{"formula": "ZrMoN2", "sg": "R-3", "case": "neutral Mo vacancy (site 2 of 2), 48-atom cell", "xc": "DFT (r2SCAN)", "remark": "doubtful: a reported test of magnetic order or of stability may not show what is said of it", "electronic density of states near the Fermi level (within about 0.4 eV) [states/eV per atom]": 0.318}
{"formula": "palladium silicide", "sg": "Fm3̄m, No. 225", "xc": "DFT (r2SCAN)", "electronic density of states near the Fermi level (within about 0.4 eV) [states/eV per atom]": 0.439}
{"formula": "KTiF2Cl2", "sg": "P4/mmm", "case": "neutral K interstitial, 24-atom cell", "xc": "hybrid DFT (HSE06)", "electronic density of states near the Fermi level (within about 0.4 eV) [states/eV per atom]": 0.139, "near-EF spin polarization [%]": 99.99, "total spin magnetic moment of the cell [μB]": 5, "max. atomic spin moment ms [μB]": 0.938}
{"formula": "fluorite-type neptunium dihydride", "case": "(111) slab, 8.9 Å film", "xc": "PBEsol+SOC", "remark": "not the ground state", "vacuum work function [eV]": 3.3}
{"formula": "TiNbV₄", "sg": "F4̄3m, No. 216", "case": "neutral vanadium-on-niobium antisite, 24-atom cell", "xc": "optB88-vdW", "electronic density of states near the Fermi level (within about 0.4 eV) [states/eV per atom]": 1.663}
{"formula": "PtIn₂", "sg": "I4/mcm, No. 140", "xc": "hybrid DFT (HSE06)", "remark": "doubtful: it includes the strain energy of another functional's geometry", "formation enthalpy [eV per atom]": -0.5}
{"formula": "Nb₃Mn₂Ru", "sg": "P4/mmm, No. 123", "case": "W(Nb) (next to 8 Mn and 6 Nb), 1 in 12", "xc": "DFT-PBEsol", "electronic density of states near the Fermi level (within about 0.4 eV) [states/eV per atom]": 1.028}
{"formula": "InGaP2", "sg": "P4/mmm", "xc": "hybrid DFT (HSE06)", "InP–GaP mixing energy (Fm3̄m endmembers as reference) [meV/atom]": 53.02}
{"formula": "Ba₃GaO₅", "sg": "I4/mcm, No. 140", "case": "V(Ba)⁰ (8-fold site), 36-atom cell", "xc": "r2SCAN+rVV10", "electronic density of states near the Fermi level (within about 0.4 eV) [states/eV per atom]": 1.126}
{"formula": "Ca₃RhIn₃Ge₂", "case": "thin film exposing the (101̄0) face, about 13 Å thick (on the ordered crystal's own axes), with Y for the outermost Ca", "xc": "DFT (LDA)", "electronic density of states near the Fermi level (within about 0.2 eV) [states/eV per atom]": 0.607}
{"formula": "YFeAl4", "sg": "Pmma", "case": "(001) surface, 20.0 Å film", "xc": "DFT (r2SCAN)", "electronic density of states near the Fermi level (within about 0.2 eV) [states/eV per atom]": 0.493}
{"formula": "SrCu12", "sg": "C2/m", "case": "neutral Sr interstitial, 26-atom cell", "xc": "DFT-PBEsol", "electronic density of states near the Fermi level (within about 0.4 eV) [states/eV per atom]": 0.344}